1. hexagonal ZrB2 (zirconium boride) in #191, Zn dissolved, chemical potentials bounded by the elemental phases or spontaneous vacancy formation, competing compounds not considered: optB86b-vdW on r2SCAN geometries (remark: the same calculation in r2SCAN missed its lab check; may not be converged with the cell's size; this route is in doubt) equilibrium activation energy of diffusion by Zr vacancies, from its most stable site (Zr-rich) 13.29 eV, equilibrium activation energy of diffusion by Zr vacancies, from its most stable site (B-rich) 6.81 eV
2. cubic ZrC (zirconium(IV) carbide) in #225, Co dissolved, chemical potentials bounded by the elemental phases or spontaneous vacancy formation, competing compounds not considered: PBEsol on r2SCAN geometries (remark: the same calculation in r2SCAN missed its lab check; this route is in doubt) equilibrium activation energy of diffusion by Zr vacancies, from its most stable site (Zr-rich) 10.50 eV, equilibrium activation energy of diffusion by Zr vacancies, from its most stable site (C-rich) 8.23 eV
3. orthorhombic ZrSi2 (zirconium disilicide) in #63, Sc dissolved, chemical potentials bounded by the elemental phases or spontaneous vacancy formation, competing compounds not considered: RPBE on r2SCAN geometries (remark: the same calculation in r2SCAN missed its lab check) equilibrium activation energy of diffusion by Zr vacancies, from its most stable site (Zr-rich) 7.93 eV, equilibrium activation energy of diffusion by Zr vacancies, from its most stable site (Si-rich) 6.27 eV